With HSE06 on r²SCAN+rVV10 geometries, we obtain for a (001) superlattice of perovskite SrTiO3 and BaTiO3 (2 and 2 cation planes in turn, stress-free) (remark: not checked against measurements) a ΔEf w.r.t. 0.5 SrTiO3 + 0.5 BaTiO3 (both perovskite) of 19.8 meV per formula unit.